Formula	Space group	Functional	Remark	Mixing enthalpy with respect to Pmc21 SnWO5 and Pmc21 SnMoO5 [meV atom⁻¹]
Sn2MoWO10	Pm	GGA-PBEsol	doubtful: the cell and its end members may not have kept one structure	0.458